Simulation summary

Al6Ir5Rh (010) surface (space group No. 65), 19.0 Å thin film by r2SCAN+SOC => surface energy 1.92 J/m²